Calculated properties

Task: estimate the hybrid DFT (HSE06) result for Ca2AlIn3O8 (Pm).
Answer: E_f -2.22 eV atom⁻¹